GaCr₃TiSe₈ (#160), evaluated at temperature T = 300 K
functional: r2SCAN meta-GGA
50% quantile of the κ_L-weighted phonon frequency distribution for a 100 nm grain size: 53 cm⁻¹
90% quantile of the κ_L-weighted phonon frequency distribution for a 100 nm grain size: 108 cm⁻¹